Simulation summary

Zr3Cu4Ge2 (P-62m, hexagonal); SevenNet-0 (machine-learned potential); formation energy -0.48 eV atom⁻¹